Simulation summary

Zn3Sb2As4 in No. 14 by r2SCAN+rVV10 -> E_compound − E_competing phases 7 meV/atom, atomisation energy per atom 2.69 eV/atom, density of states at the Fermi level 0.00 per eV per atom